{"compound": "BaPbTi2O6", "space_group": "I4mm, #107", "system": "wavelength: 1550", "method": "crystal optics for second-harmonic generation (r2SCAN's bands, shifted to HSE06's gap)", "walk-off of the best phase-matched direction at 1550 nm [degrees]": 2.6, "birefringence at 1550 nm": 0.097, "shortest phase-matched harmonic [nm]": 434}
{"compound": "Y2Ti3O9", "space_group": "Cc, #9", "system": "wavelength: 1550", "method": "crystal optics for second-harmonic generation (r2SCAN's bands, shifted to HSE06's gap)", "walk-off of the best phase-matched direction at 1550 nm [degrees]": 0.4, "birefringence at 1550 nm": 0.042, "shortest phase-matched harmonic [nm]": 659}